Computed values

| Compound | Space group | Functional | Electron band mass [m_e] |
|---|---|---|---|
| LiBiBaSSe2 | Cmcm | DFT (r2SCAN) | 0.30 |